Calculated properties

When Cl substituting for S (site 5 of 5) in Sn4S5Se3 [P1] (1 in 10) is calculated with r²SCAN+D3(BJ) (remark: doubtful: it includes the strain energy of another functional's geometry), the substitution energy is -0.33 eV.
When Pb substituting for Ga in InGaAsSb [Pmm2] (substitution level 1/8) is calculated with PBE, the substitution energy is 0.90 eV.
When Sb substituting for Ge in GeSi2N4 [P21/m] (1 in 4) is calculated with PBEsol (remark: doubtful), the substitution energy is 4.04 eV.
When H substituting for O in α-PbO2-type GeO2 [Pbcn] (substitution level 1/16) is calculated with LDA (remark: doubtful: it includes the strain energy of another functional's geometry), the substitution energy is 4.82 eV.